{"compound": "MoTe4Br", "space_group": "P-1", "method": "SevenNet-l3i5+D3(BJ) (machine-learned potential)", "volume [A^3/atom]": 29.1}